Calculations on MgHg3S2Se2 (space group R3m) (+2% biaxial strain in the (0001) plane) with DFT (r2SCAN) yield a lattice constant a of 4.338 Å, a lattice constant c of 40.59 Å, a density of 6.388 g/cm³, a mean distance to the nearest neighbour of 2.579 Å, a shortest distance from Hg to its first shell of neighbours of 2.588 Å and a longest distance from Hg to its first shell of neighbours of 2.701 Å.

With DFT (r2SCAN), we obtain for Mg3Cd2ZnS6 (space group P3m1) (remark: without LO-TO splitting) a highest zone-center phonon frequency of 397 cm⁻¹.

Calculations on triclinic In3Ga3NP4As (space group No. 1) (under biaxial strain of +0.75% in the (010) plane) with r2SCAN+D4 yield a calculated band gap of 0.62 eV.

Calculations on rhombohedral Pb7Se3Te4 (space group No. 166) (under uniaxial strain of -0.8% in the [0001] direction) with PET-OMAD-S (machine-learned potential) yield a volume of 31.2 Å³ per atom.

With DFT-PBEsol, we obtain for NaScSe2 (space group P63/mmc) (on the lattice of NaScS2) a bulk modulus of 83 GPa.

With DFT-PBEsol, we obtain for SrCuCrS3 (space group Cmcm) (spins up-up-down) a largest spin moment on one atom of 2.831 μB and an energy relative to the parallel start of 13.82 meV per Cr atom.

Calculations on monoclinic C2H4O2SSe (space group No. 7) (at 1.5 GPa) with RS-DDH yield a calculated smallest direct gap of 5.586 eV.

Calculations on trigonal TaPt4S7Se3 (space group No. 156) with vdW-DF (remark: doubtful: it includes the strain energy of another functional's geometry) yield a formation energy of -0.43 eV per atom.

Calculations on tetragonal CuAlTe2 (copper aluminum telluride) (space group No. 122) (under uniaxial strain of -0.75% in the [001] direction) with DFT-PBEsol yield a mean electron effective mass of 0.10 electron masses.

With DFT-PBEsol, we obtain for monoclinic NaIn2GaI4 (space group No. 10) (remark: doubtful) a hole mass (harmonic mean over directions) of 0.200 m_e.

With hybrid DFT (HSE06), we obtain for monoclinic Ge2Sn3C3 (space group No. 6) a density of states within about 0.2 eV of the Fermi level of 0.020 states/eV per atom.

Calculations on tetragonal KZnBi (space group No. 129) with optB88-vdW yield a volume of 31.8 Å³ per atom.

With DFT (r2SCAN), we obtain for Sr3Au2Fe2O5Se2 (space group I4/mmm) a calculated band gap of 0.00 eV.

With PET-OMat-S (machine-learned potential), we obtain for orthorhombic CaLaAuSSe2 (space group No. 63) (at 8 GPa) a volume of 22.3 Å³ per atom.

With hybrid DFT (HSE06), we obtain for rhombohedral CoSnO3 (cobalt metastannate) (space group No. 148) (under uniaxial strain of -2% in the [0001] direction) a net magnetic moment of 0.60 μB per atom.

With LAK, we obtain for rhombohedral Fe4CoSn2 (space group No. 166) a net magnetic moment of 1.71 μB per atom.